Simulation summary

r2SCAN run on orthorhombic CoRhRu (Pmm2) finished: density of states within about 0.2 eV of the Fermi energy = 0.961 states/eV per atom, spin polarization around the Fermi energy = -26.71 %, largest on-site spin moment = 2.129 μ_B
r2SCAN+rVV10 run on monoclinic PbCuS3 (P21/m) (remark: doubtful: the cell's symmetry or starting geometry may have kept it from a lower structure) finished: density of states within about 0.2 eV of the Fermi energy = 0.466 states/eV per atom
WC run on TaMn4Au (F-43m) finished: density of states within about 0.2 eV of the Fermi energy = 1.258 states/eV per atom, spin polarization around the Fermi energy = 52.76 %, largest on-site spin moment = 0.423 μ_B
mBEEF run on orthorhombic Cr2VTiN4 (Pmm2), at 4.5 GPa finished: density of states within about 0.2 eV of the Fermi energy = 0.420 states/eV per atom, spin polarization around the Fermi energy = 39.43 %, largest on-site spin moment = 2.797 μ_B
PBEsol+SOC run on rhombohedral CrFrTe2 (R-3m), on the lattice of FrCrSe2 finished: density of states within about 0.2 eV of the Fermi energy = 0.114 states/eV per atom, largest on-site spin moment = 2.926 μ_B, largest magnitude of the atomic orbital moment μL = 0.041 μ_B
LDA run on rhombohedral Ag3Sr (R-3m) finished: density of states within about 0.2 eV of the Fermi energy = 0.364 states/eV per atom, average electron speed at the Fermi level = 8.480 10⁵ m/s
PBEsol run on tetragonal CrLi2NaO4 (I-42m), at 2.5 GPa finished: density of states within about 0.2 eV of the Fermi energy = 0.508 states/eV per atom, spin polarization around the Fermi energy = 100 %, largest on-site spin moment = 0.905 μ_B
LDA run on Cu6Si (P4/mmm) finished: density of states within about 0.2 eV of the Fermi energy = 0.284 states/eV per atom
PBEsol run on tetragonal AgCrZr2 (P4/mmm) finished: density of states within about 0.2 eV of the Fermi energy = 1.024 states/eV per atom, average electron speed at the Fermi level = 3.063 10⁵ m/s, Hill shear modulus = 26.25 GPa, E_VRH = 73.56 GPa, elastic stiffness constant C11 = 187.4 GPa, elastic stiffness constant C12 = 90.99 GPa
r2SCAN run on LaIr3B (Pm-3m) finished: density of states within about 0.2 eV of the Fermi energy = 0.516 states/eV per atom
HSE06 run on monoclinic AgCuPd2La2Ca2 (Cm), at 1 GPa finished: density of states within about 0.2 eV of the Fermi energy = 0.560 states/eV per atom
PBEsol run on monoclinic InPt2Pd4La2 (C2/m) finished: density of states within about 0.2 eV of the Fermi energy = 0.407 states/eV per atom
LDA run on PtCoNi2B4 (Pm) finished: density of states within about 0.2 eV of the Fermi energy = 0.507 states/eV per atom
LDA run on tetragonal PtLaBa (P4/nmm), on the lattice of BaCaPt (remark: doubtful) finished: density of states within about 0.2 eV of the Fermi energy = 1.068 states/eV per atom
LDA run on cubic Zn7Ni (Fm-3m) finished: density of states within about 0.2 eV of the Fermi energy = 0.268 states/eV per atom
LDA run on orthorhombic Mo7Ti (Cmmm), -1% biaxial strain in the (100) plane finished: density of states within about 0.2 eV of the Fermi energy = 0.709 states/eV per atom
PBEsol run on rhombohedral Ge3Si4C3 (R3m) finished: density of states within about 0.2 eV of the Fermi energy = 0.178 states/eV per atom
HSE06 run on tetragonal PbInPt (P4/nmm) finished: density of states within about 0.2 eV of the Fermi energy = 0.321 states/eV per atom
OFR2 run on tetragonal IrMo3V4 (P4/mmm) finished: density of states within about 0.2 eV of the Fermi energy = 0.874 states/eV per atom
HISS+SOC run on rhombohedral CdCuPdLa (R3m) finished: density of states within about 0.2 eV of the Fermi energy = 0.443 states/eV per atom, average electron speed at the Fermi level = 6.498 10⁵ m/s
TPSS run on RaCr2Bi2 (I4/mmm), at 2 GPa finished: density of states within about 0.2 eV of the Fermi energy = 0.554 states/eV per atom, largest on-site spin moment = 3.711 μ_B
SCAN run on tetragonal NbW5 (P4/mmm) finished: density of states within about 0.2 eV of the Fermi energy = 0.389 states/eV per atom
PBEsol run on Pt4Ag3Sn (I4/mmm), +1.2% biaxial strain in the (110) plane (remark: doubtful: the k-mesh, or the interpolation on it, may be too coarse) finished: density of states within about 0.2 eV of the Fermi energy = 0.356 states/eV per atom
TPSS run on TiPdSi (P-62m) finished: density of states within about 0.2 eV of the Fermi energy = 0.546 states/eV per atom
SCAN+rVV10 run on RuRhCo2Al4 (I4/mmm), +1.5% biaxial strain in the (001) plane, other dimensions held (remark: doubtful: the average over energy may be far from the value at the Fermi level itself, and can even change the other way) finished: density of states within about 0.2 eV of the Fermi energy = 0.246 states/eV per atom
PBEsol run on tetragonal ZnCdNi2Se4 (I-42m) finished: density of states within about 0.2 eV of the Fermi energy = 0.695 states/eV per atom
PBEsol run on Ca2Cu2PAs (P-6m2) finished: density of states within about 0.2 eV of the Fermi energy = 0.155 states/eV per atom
HSE06 run on Ni5PbGe (P4/mmm) finished: density of states within about 0.2 eV of the Fermi energy = 0.147 states/eV per atom, Hill shear modulus = 67.23 GPa, E_VRH = 177.5 GPa, elastic stiffness constant C11 = 236.2 GPa, elastic stiffness constant C12 = 131.9 GPa, elastic stiffness constant C13 = 126.5 GPa
TPSS run on tetragonal Ni3IrZr2Si4 (P-4m2) finished: density of states within about 0.2 eV of the Fermi energy = 0.407 states/eV per atom
LDA run on CaNiO2 (P4/mmm) finished: density of states within about 0.2 eV of the Fermi energy = 0.696 states/eV per atom, average electron speed at the Fermi level = 2.278 10⁵ m/s, spin polarization around the Fermi energy = -44.83 %, largest on-site spin moment = 0.329 μ_B
PBEsol run on monoclinic Cu8Ag (C2/m) (remark: doubtful: the k-mesh, or the interpolation on it, may be too coarse) finished: density of states within about 0.2 eV of the Fermi energy = 0.310 states/eV per atom
r2SCAN run on monoclinic Ru6Mo (C2/m), -0.8% biaxial strain in the (001) plane finished: density of states within about 0.2 eV of the Fermi energy = 1.020 states/eV per atom, strain energy = 3.079 meV/atom, average in-plane stress (tensile positive) = -4.412 GPa